Simulation summary

At the transition-state theory on optB88-vdW//r2SCAN+rVV10 level, the reaction Hf(NMe2)4 → C8H23HfN4* + H* (by C-H scission; Hf(NMe2)4 = tetrakis(dimethylamido)hafnium) at a full inhibitor layer of butylamine (bound by BuNH2 → C4H10N* + ½ H2; 2.5 per nm²), less one molecule per cell, on bare Ru(0001) (1.57 nm² cell, gas at 10 Pa) (remark: not checked against measurements; assumes that the H is carried off; with estimated vibrations) shows a log10(net TOF / s⁻¹) at 150 °C, without competing reactions of 4.1, a log10(net TOF / s⁻¹) at 250 °C, without competing reactions of 4.0 and a log10(net TOF / s⁻¹) at 350 °C, without competing reactions of 3.2.
At the transition-state theory on optB88-vdW//r2SCAN+rVV10 level, the reaction MoOCl4 → MoOCl3* + Cl* at a full inhibitor layer of 3-hexyne (bound by hexyne → C6H9* + ½ H2; 3.4 per nm²) on bare (110) face of tungsten (in-plane cell area 1.48 nm², pressure of the gas 10 Pa) (remark: not checked against measurements; a product has no bond to the surface, and might desorb; each molecule is taken to wait as the bound ion; its electronic state is in doubt; the adsorbed precursor is ionized, so this holds only at about one per cell; the product can fall back, so it assumes a further step that takes 1 s; with estimated vibrations) shows a log10(net TOF / s⁻¹) at 250 °C, without competing reactions of -3.7, a log10(net TOF / s⁻¹) at 400 °C, without competing reactions of -4.4 and a log10(net TOF / s⁻¹) at 550 °C, without competing reactions of -6.1.
According to transition-state theory on rev-vdW-DF2//r2SCAN+rVV10, the reaction O-H* + MoO2Cl2 → O-MoO2Cl* + HCl at a full inhibitor layer of CF3COOH (bound by CF3COOH + OH* → C2O2F3* + H2O; 3.6 per nm²), less one molecule per cell, on amorphous Al$_2$O$_3$ with 7.2 OH per 100 Å² of surface (in-plane cell area 1.11 nm², pressure of the gas 10 Pa) (remark: not checked against measurements; one patch of a glass that a learned potential made; the slab has a lower form; with estimated vibrations) has a log10(net TOF / s⁻¹) at 250 °C, without competing reactions of -0.9, a log10(net TOF / s⁻¹) at 400 °C, without competing reactions of -1.0 and a log10(net TOF / s⁻¹) at 550 °C, without competing reactions of -1.1.
According to transition-state theory on HSE06-D3(BJ)//r2SCAN+rVV10, the reaction MoO2Cl2 → MoO2Cl* + Cl* at a full inhibitor layer of butanethiol (bound by BuSH → C4H9S* + H*; 0.8 per nm²) on bare amorphous HfO2 (1.19 nm² cell, gas at 10 Pa) (remark: not checked against measurements; an unconfirmed saddle; one patch of a glass that a learned potential made; the product can fall back, so it assumes a further step that takes 1 s; with estimated vibrations) has a log10(net TOF / s⁻¹) at 250 °C, without competing reactions of 0.6, a log10(net TOF / s⁻¹) at 400 °C, without competing reactions of 0.8 and a log10(net TOF / s⁻¹) at 550 °C, without competing reactions of 0.9.
According to transition-state theory on r2SCAN+rVV10, the reaction MoCl5 → MoCl4* + Cl* at a full inhibitor layer of pyrrole (bound by pyrrole → C4H4N* + ½ H2; 3.9 per nm²), less one molecule per cell, on bare TiN(100) (1.78 nm² cell, gas at 10 Pa) (remark: not checked against measurements; from a constrained structure, not a true saddle; the inhibitors move aside, over an unknown barrier; the product can fall back, so it assumes a further step that takes 1 s; with estimated vibrations) has a log10(net TOF / s⁻¹) at 250 °C, without competing reactions of 3.8, a log10(net TOF / s⁻¹) at 400 °C, without competing reactions of 3.2 and a log10(net TOF / s⁻¹) at 550 °C, without competing reactions of 2.7.
At the transition-state theory on r2SCAN+rVV10 level, the reaction [C2H3O2]* + Hf(NMe2)4 → NMe2* + [C2H3O2]Hf(NMe2)3 (Hf(NMe2)4 = tetrakis(dimethylamido)hafnium) at a full inhibitor layer of acetic acid (bound by AcOH + OH* → C2H3O2* + H2O; 3.4 per nm²) on native oxide of tungsten, modeled as amorphous WO$_3$ with 4.1 OH per nm² (in-plane cell area 1.46 nm², pressure of the gas 10 Pa) (remark: not checked against measurements; from a constrained structure, not a true saddle; may be too low, as electrons probably enter the slab's coarsely sampled conduction band; one patch of a glass that a learned potential made; with estimated vibrations) shows a log10(net TOF / s⁻¹) at 150 °C, without competing reactions of -10.1, a log10(net TOF / s⁻¹) at 250 °C, without competing reactions of -9.2 and a log10(net TOF / s⁻¹) at 350 °C, without competing reactions of -8.6.
At the transition-state theory on ωB97M-V//r2SCAN+rVV10 level, the reaction [C2H3O2]* + AlMe3 → Me* + [C2H3O2]AlMe2 (AlMe3 = trimethylaluminium) at a full inhibitor layer of acetic acid (bound by AcOH + OH* → C2H3O2* + H2O; 3.4 per nm²) on amorphous SiO$_2$ with 4.1 OH per 100 Å² of surface (in-plane cell area 1.45 nm², pressure of the gas 10 Pa) (remark: not checked against measurements; from a constrained structure, not a true saddle; one patch of a glass that a learned potential made; the slab has a lower form; with estimated vibrations) shows a log10(net TOF / s⁻¹) at 150 °C, without competing reactions of -1.4, a log10(net TOF / s⁻¹) at 250 °C, without competing reactions of -1.3 and a log10(net TOF / s⁻¹) at 350 °C, without competing reactions of -1.3.
According to transition-state theory on HSE06-D3(BJ)//r2SCAN+rVV10, the reaction O-H* + MoCl5 → O-MoCl4* + HCl at a full inhibitor layer of (dimethylamino)trimethylsilane (bound by SiMe3(NMe2) + H* → SiC3H9* + C2H7N; 2.0 per nm²) on β-Si3N4(0001) with 6.0 OH and 6.0 NH per nm² (1.50 nm² cell, gas at 10 Pa) (remark: not checked against measurements; from a constrained structure, not a true saddle; the slab has a lower form; with estimated vibrations) has a log10(net TOF / s⁻¹) at 250 °C, without competing reactions of -13.4, a log10(net TOF / s⁻¹) at 400 °C, without competing reactions of -10.6 and a log10(net TOF / s⁻¹) at 550 °C, without competing reactions of -8.7.
At the transition-state theory on r2SCAN+rVV10 level, the reaction O-H* + Hf(NMe2)4 → O-Hf(NMe2)3* + HNMe2 (Hf(NMe2)4 = tetrakis(dimethylamido)hafnium) at a full inhibitor layer of trimethoxy(propyl)silane (bound by Si(nPr)(OMe)3 + H* → SiC5H13O2* + CH4O; 2.0 per nm²), less one molecule per cell, on amorphous TiO$_2$ with 4.1 OH per 100 Å² of surface (in-plane cell area 1.46 nm², pressure of the gas 10 Pa) (remark: not checked against measurements; from a constrained structure, not a true saddle; one patch of a glass that a learned potential made; with estimated vibrations) shows a log10(net TOF / s⁻¹) at 150 °C, without competing reactions of 3.2, a log10(net TOF / s⁻¹) at 250 °C, without competing reactions of 1.5 and a log10(net TOF / s⁻¹) at 350 °C, without competing reactions of 0.3.
At the transition-state theory on r2SCAN+rVV10 level, the reaction SiMe3(NMe2) → SiMe3* + NMe2* (SiMe3(NMe2) = (dimethylamino)trimethylsilane) on amorphous InGaZnO$_4$ with 6.9 OH per 100 Å² of surface (in-plane cell area 1.16 nm², pressure of the gas 10 Pa) (remark: this method missed its lab check on sticking probabilities; a lower path may exist; one patch of a glass that a learned potential made; the product can fall back, so it assumes a further step that takes 1 s; the slab has a lower form; with estimated vibrations) shows a log10(net TOF / s⁻¹) at 150 °C, without competing reactions of -2.2, a log10(net TOF / s⁻¹) at 250 °C, without competing reactions of -2.8, a log10(net TOF / s⁻¹) at 350 °C, without competing reactions of -4.9 and a log10(net TOF / s⁻¹) at 450 °C, without competing reactions of -6.5.
At the transition-state theory on r2SCAN+rVV10 level, the reaction Mo(CO)6 → Mo(CO)5* + CO* on Mo(110) surface covered by half a monolayer of oxygen on triply coordinated sites in a (2×1) pattern (in-plane cell area 1.12 nm², pressure of the gas 10 Pa) (remark: this method missed its lab check on sticking probabilities; no saddle was found; the product can fall back, so it assumes a further step that takes 1 s) shows a log10(net TOF / s⁻¹) at 150 °C, without competing reactions of -1.2, a log10(net TOF / s⁻¹) at 250 °C, without competing reactions of -4.0, a log10(net TOF / s⁻¹) at 350 °C, without competing reactions of -5.8 and a log10(net TOF / s⁻¹) at 450 °C, without competing reactions of -7.1.
At the transition-state theory on ωB97M-V//r2SCAN+rVV10 level, the reaction [C5H13O2Si]* + Hf(NMe2)4 → NMe2* + [C5H13O2Si]Hf(NMe2)3* (Hf(NMe2)4 = tetrakis(dimethylamido)hafnium) at a full inhibitor layer of trimethoxy(propyl)silane (bound by Si(nPr)(OMe)3 + H* → SiC5H13O2* + CH4O; 2.3 per nm²) on hydroxylated m-ZrO$_2$($\bar{1}$11) with 4.5 bridging OH/nm² (in-plane cell area 1.33 nm², pressure of the gas 10 Pa) (remark: not checked against measurements; from a constrained structure, not a true saddle; the final products' energy is unknown; with estimated vibrations) shows a log10(net TOF / s⁻¹) at 150 °C, without competing reactions of -43.9, a log10(net TOF / s⁻¹) at 250 °C, without competing reactions of -37.1 and a log10(net TOF / s⁻¹) at 350 °C, without competing reactions of -32.4.
At the transition-state theory on r2SCAN+rVV10 level, the reaction MoO2Cl2 → MoOCl2* + O* at a full inhibitor layer of (dimethylamino)trimethylsilane (bound by SiMe3(NMe2) → SiC5H14N* + ½ H2; 2.0 per nm²), less one molecule per cell, on bare (0001) face of cobalt (in-plane cell area 1.47 nm², pressure of the gas 10 Pa) (remark: not checked against measurements; the product can fall back, so it assumes a further step that takes 1 s; with estimated vibrations) shows a log10(net TOF / s⁻¹) at 250 °C, without competing reactions of -4.7, a log10(net TOF / s⁻¹) at 400 °C, without competing reactions of -3.7 and a log10(net TOF / s⁻¹) at 550 °C, without competing reactions of -3.0.
At the transition-state theory on optB88-vdW//r2SCAN+rVV10 level, the reaction [C4H9S]* + SiH2I2 → I* + [C4H9S]SiH2I* at a full inhibitor layer of butanethiol (bound by BuSH → C4H9S* + ½ H2; 6.1 per nm²) on bare Cu(111) (1.48 nm² cell, gas at 10 Pa) (remark: not checked against measurements; a higher saddle may lie on the way; a product has no bond to the surface, and might desorb; an inhibitor lifts off the surface, over an unknown barrier; from a constrained structure, not a true saddle; includes a rearrangement of the surface; the product can fall back, so it assumes a further step that takes 1 s; the top may be a constrained point on the way into the layer; with estimated vibrations) shows a log10(net TOF / s⁻¹) at 250 °C, without competing reactions of -18.7, a log10(net TOF / s⁻¹) at 400 °C, without competing reactions of -14.8 and a log10(net TOF / s⁻¹) at 550 °C, without competing reactions of -14.2.
At the transition-state theory on optB88-vdW//r2SCAN+rVV10 level, the reaction Hf(NMe2)4 → Hf(NMe2)3* + NMe2* (Hf(NMe2)4 = tetrakis(dimethylamido)hafnium) at a full inhibitor layer of 3-hexyne (bound by hexyne → C6H9* + H*; 2.6 per nm²) on clean (001) surface of C54-type TiSi$_2$ (in-plane cell area 1.57 nm², pressure of the gas 10 Pa) (remark: not checked against measurements; the product can fall back, so it assumes a further step that takes 1 s; the slab has a lower form; with estimated vibrations) shows a log10(net TOF / s⁻¹) at 150 °C, without competing reactions of -36.3, a log10(net TOF / s⁻¹) at 250 °C, without competing reactions of -33.0 and a log10(net TOF / s⁻¹) at 350 °C, without competing reactions of -30.7.